Computed values

H2/MoSi2(10-11) (hexagonal phase, Si termination) / rev-vdW-DF2 / H–H bond length in the adsorbate 0.75 angstrom